amorphous multicomponent oxide with In, Ga and Zn cations in a mole ratio of 2:1:2, O atom (bonded to 1 In, 1 Ga and 2 Zn; 2.95 Å from the defect) at an O vacancy holding two H (charge 0; as two H on metals; the missing O was bonded to 2 In, 1 Ga and 1 Zn; nearest metals Zn at 1.9 Å, In at 2.2 Å, Ga at 2.3 Å, In at 2.6 Å and Zn at 3.1 Å)
functional: r2SCAN meta-GGA
remark: such values missed their lab check; a learned potential made the glass; includes a lasting rearrangement of the glass
NQCC C_Q for ¹⁷O: -2.13 MHz
electric field gradient asymmetry parameter: 0.07

aqueous cleavage of the Si-O bond of SiH-O at a corner of the cage Si4O6, whose other corners bear H (a cluster model of hydrogen silsesquioxane) by OH⁻, extra explicit waters: 3, etchant: 1 M, mechanism: associative
functional: r2SCAN-D4/SMD//B3LYP-D4
remark: this method missed its lab check
Gibbs free energy of the reactant complex relative to the separated reactants at 25 °C: 37.8 kJ/mol
Gibbs free energy of the first intermediate (adduct) relative to the separated reactants at 25 °C: 20.9 kJ/mol
relative free energy at 25 °C of the adduct formed as the second intermediate, with the sum of the isolated reactants set to zero: -31.3 kJ/mol
G(TS3, Si-O breaking) − ΣG(isolated reactants) at 25 °C: -24.9 kJ/mol
Gibbs free energy of the product complex relative to the separated reactants at 25 °C: -101.8 kJ/mol